Simulation summary

| Formula | Symmetry | Functional | Result |
|---|---|---|---|
| AgScSi | #187 | MACE-MPA-0 (machine-learned potential) | shear modulus (VRH average) 45.86 GPa; isotropic Young's modulus in the Voigt–Reuss–Hill (VRH) scheme 117.5 GPa; elastic modulus C11 194.1 GPa; elastic modulus C12 90.45 GPa; elastic modulus C13 52.24 GPa; elastic modulus C33 95.94 GPa |
| Al2CTe | I-42d | PET-OMat-S (machine-learned potential) | shear modulus (VRH average) 53.46 GPa; isotropic Young's modulus in the Voigt–Reuss–Hill (VRH) scheme 133.3 GPa; elastic modulus C11 144.4 GPa; elastic modulus C12 48.38 GPa; elastic modulus C13 69.92 GPa; elastic modulus C33 124.8 GPa |
| AgHgLiSiTe4 | #82 | SevenNet-l3i5 (machine-learned potential) | shear modulus (VRH average) 11.62 GPa; isotropic Young's modulus in the Voigt–Reuss–Hill (VRH) scheme 30.85 GPa; elastic modulus C11 43.35 GPa; elastic modulus C12 25.72 GPa; elastic modulus C13 24.36 GPa; elastic modulus C33 35.28 GPa |
| Ba2H2Se | #139 | BEEF-vdW | shear modulus (VRH average) 15.57 GPa; isotropic Young's modulus in the Voigt–Reuss–Hill (VRH) scheme 40.15 GPa; elastic modulus C11 72.94 GPa; elastic modulus C12 8.53 GPa; elastic modulus C13 16.31 GPa |